First-principles data

According to TASK, MgTl₂SiSe₄ (1 0 0) in I-42m, no. 121 (d_slab = 11.9 Å) has an EA of 4.3 eV.
At the PBEsol+D3(BJ) level, Sr₂ZnPBi (0 1 0) in P2₁/m, no. 11 (d_slab = 4.5 Å) shows an EA of 3.0 eV.
According to LDA, Ag₃AsS₄ (1 0 0) in Pmn2₁, no. 31 (d_slab = 7.7 Å) has an EA of 4.6 eV.
According to optB86b-vdW, a (001) slab of CdHgTe₂ (ca. 12 Å thick, in the ordered crystal's own setting, outermost Te sites occupied by Se) has an EA of 4.4 eV.